First-principles data

We ran PBEsol ΔSCF on r2SCAN+rVV10 geometries on a surface Cu atom (bonded to 9 Cu, and to C of the adsorbate; level with the adsorbate-free surface's top heavy atom) beside intact adsorbed HCHO on bare Cu(111) (coverage 1.14 per nm²) and found that its E_B(Cu 2p3/2) (E_F = 0, calibrated to one experimental line) is 932.96 eV and its Cu 2p3/2 chemical shift referenced to the substrate's own Cu 2p3/2 line is 0.15 eV.
When a Mg_Ga center in gallium nitride (charge state -1, free-carrier scattering neglected, defect concentration 1 × 10²⁰ cm⁻³, directionally averaged) is calculated with r2SCAN + T-matrix and Boltzmann transport (remark: this method missed its lab check on dopants that give free carriers; the defect's scattering is probably a little low), the κ_L at 200 K is 261 W/mK, the κ_L at 400 K is 123 W/mK and the κ_L at 600 K is 82.4 W/mK.
When CHCCHC adsorbed on Al/Ir-terminated IrAl(110) is calculated with RPBE//rev-vdW-DF2 (remark: the same calculation in rev-vdW-DF2 missed its lab check), the ΔE_form (ref. CH4(g) and H2(g)) is 6.82 eV.
We ran r²SCAN on La-substituted wurtzite Al0.75Sc0.25N (8.33% cation-site substitution) ((0001) film, equibiaxial strain -3%, one SQS realization, cell contents Al32Sc12La4N48) (remark: not checked against measurements) and found that its κ_⊥ (static, perpendicular to c, fixed strain) is 10.68 and its clamped static relative permittivity along the c axis is 13.48.